Simulation summary

compound & system & theory & remark & equilibrium charge state at E$_{F}$ = E$_{VBM}$ of Si [e] & most stable charge state for a Fermi level at the Si conduction-band edge [e] \\
\hline
Si dangling bond (backed by three O) near the interface of SiO2 on Si(001) under 1.5% biaxial compression & distance from interface 2 into the amorphous SiO$_{2}$: 3.3 Å & HISS & one site in one model; shallow levels aren't counted & 1 & 0.00 \\